Simulation summary

| Crystal | Case | Functional | Remark | ΔE<sub>B</sub>(O 1s, initial state) with respect to the pristine-film O average [eV] | Initial-state ΔBE(O 1s) vs. the same atom without the defect [eV] |
|---|---|---|---|---|---|
| a-InGaZnO<sub>4</sub> | O atom (bonded to 1 In and 3 Zn; 2.64 Å from the defect) at an O vacancy holding two H (charge +2; as one H on metal and a hydroxyl; the missing O was bonded to 2 Ga and 1 Zn; nearest metals Ga at 2.0 Å, Zn at 2.1 Å, Ga at 2.5 Å, Ga at 3.1 Å and In at 3.4 Å) | DFT-r2SCAN | not checked against measurements; a learned potential made the glass; without the cell's charged background, about 0.2 eV higher per unit of positive charge; with the core hole its sign may differ | 0.42 | 0.09 |